bare monoclinic HfO2(001), surface Hf atom (bonded to 6 O; 0.9 Å below the adsorbate-free surface's top heavy atom) beside reacted AlMe2(OiPr) (split into C4H10AlO (on Hf and O) and CH3 (on Hf)), coverage 0.95 per nm² | r2SCAN ΔSCF on r2SCAN+rVV10 geometries (remark: its lab check passed, but had no case like this; the surface is metastable, as it has a lower form; its calibration, in a metal, may not carry over; other products may be lower; less sure for a transition metal in a compound) | Hf 4f7/2 binding energy (referenced to the vacuum level of the adsorbate-free surface, calibrated to one measured line): 22.21 eV